CsBrF2 (R-3m) by r2SCAN meta-GGA -> electron effective mass 1.27 m_e
PbCd4TeSe4 (Cm) by DFT (PBEsol) -> electron effective mass 0.35 m_e
Ag2CdSiSe3Te (Cm) by SOGGA (remark: doubtful: the gap is so narrow that the bands may be inverted) -> electron effective mass 0.06 m_e
Si2MoWO10 (P-1) by r2SCAN meta-GGA (remark: doubtful) -> electron effective mass 1.14 m_e
Ca2GeO4 (Pbam) by vdW-DF3-opt1 -> electron effective mass 0.39 m_e
SrCaSi (F-43m) by HSE06 hybrid DFT -> electron effective mass 0.48 m_e
SrCaAuAs (F-43m) by DFT (PBEsol) -> electron effective mass 0.12 m_e
Zr4Rh4As3P (P-43m) by TASK (remark: doubtful) -> electron effective mass 0.42 m_e
MgBeZn2S4 (R3m) by DFT (PBEsol) -> electron effective mass 0.22 m_e
AlSiO3 (P-31m) by AM05 -> electron effective mass 1.07 m_e
PbCdSnSe3 (P3m1) by HSE06 hybrid DFT -> electron effective mass 0.22 m_e
Cd2HgZnTe4 (R3m) by DFT-LDA -> electron effective mass 0.03 m_e
Mg2SnSiAs4 (I-4) by HISS -> electron effective mass 0.20 m_e
NbCoSi (F-43m) by DFT (PBEsol) -> electron effective mass 0.21 m_e
Ga2SiSe (I-42d) by DFT (PBEsol) -> electron effective mass 0.07 m_e
Cs2AuAs (Cmcm) by WC (remark: doubtful) -> electron effective mass 0.30 m_e
LiZrIrSi (F-43m) by r2SCAN meta-GGA -> electron effective mass 0.44 m_e
Na5InO4 (P2/m) by r2SCAN meta-GGA -> electron effective mass 0.30 m_e
KCuAgBiCl6 (R3) by TM (remark: doubtful: it relaxed to a cell whose proportions differ from the given one's by over 8%) -> electron effective mass 0.79 m_e
Rb2Ag2ThO4 (C2/m) by DFT-LDA -> electron effective mass 0.60 m_e
NaAcPb2Se4 (I4/mmm) by r2SCAN meta-GGA -> electron effective mass 0.17 m_e
Hg3AsClI2 (Pm) by SCAN+rVV10 -> electron effective mass 0.07 m_e
Cs3RbNa2As2 (P3m1) by SG4 (remark: doubtful: the gap is so narrow that the bands may be inverted) -> electron effective mass 0.13 m_e
MgCdSi2Sb2P2 (C2) by DFT (PBEsol) -> electron effective mass 0.18 m_e
LuFClI (R3m) by r²SCAN+D3(BJ) -> electron effective mass 0.77 m_e
AuIrSe2 (R-3m) by r2SCAN meta-GGA -> electron effective mass 0.30 m_e
Zr2Rh2AsP (P-4m2) by DFT-LDA (remark: doubtful) -> electron effective mass 0.38 m_e
Ga4AlAs5 (Imm2) by HLE17 -> electron effective mass 0.06 m_e
CaZrPbO5 (P-1) by AM05 -> electron effective mass 0.45 m_e
Sn2AlNbO6 (Pmm2) by r2SCAN meta-GGA (remark: doubtful) -> electron effective mass 0.99 m_e
Mg3Hg2ZnS6 (P3m1) by r2SCAN meta-GGA -> electron effective mass 0.20 m_e
BaSr2Ca2O5 (C2/m) by SCAN+rVV10 -> electron effective mass 0.54 m_e